Calculated properties

According to HSE06, N on Te's site in Cu2Al2Te3Se (C2) (site 4c at 0.25 0.74 0.76) has a transition level above valence band (0/-1) of 0.06 eV and a transition level below conduction band (0/-1) of 1.99 eV.